Simulation summary

When LiAlMo2O8 [P-3m1] is calculated with r²SCAN, the electronic permittivity is 3.37, the lowest optical vibration at Γ is -44 cm⁻¹ and the highest vibration at Γ, with the longitudinal shift is 1019 cm⁻¹.
We ran r²SCAN on Li2MgBi [F-43m, No. 216] and found that its density is 4.62 g/cm³, its energy above competing phases is 216 meV/atom, its cohesive energy is 2.09 eV/atom and its states at Fermi level is 0.27 per eV per atom.
We ran r²SCAN on SeO2 [Ama2] and found that its formation energy is -0.69 eV/atom. When SeO2 (P42/mbc) is measured, the formation enthalpy is -225 kJ/mol, or -0.777 eV/atom (298 K).
When ScBr3 (scandium bromide) [P6_3/mcm, No. 193] is calculated with HSE, the calculated least direct gap is 3.07 eV. When ScBr3 (R-3) is measured, the optical gap is 3.5 eV (p to d band edge, approximate, optical absorption).